Calculated properties

Within transition-state theory on rev-vdW-DF2//r²SCAN+rVV10 (no better than guessing on published processes), the initial uptake of tricarbonyl(trimethylenemethane)ruthenium after the inhibitor hexafluoroacetylacetone (enol) (100 Pa; a full layer wherever it stays) on clean (100) face of TiN versus amorphous Si3N4 carrying 4.3 NH2 and 4.3 NH groups per square nanometer (precursor partial pressure 10 Pa) (remark: this method missed its lab check on sticking probabilities; first steps on ideal surfaces, not a film's selectivity; one patch of a glass that a learned potential made; the slab has a lower form; this approach missed its lab check on selectivity; uptake on Si3N4 may be too low; uptake on TiN(100) may be too low) is found to have a decimal log of the ratio of uptake rates on TiN(100) and on Si3N4 at 150 °C of -25.1, a decimal log of the ratio of uptake rates on TiN(100) and on Si3N4 at 250 °C of -20.7 and a decimal log of the ratio of uptake rates on TiN(100) and on Si3N4 at 350 °C of -17.7.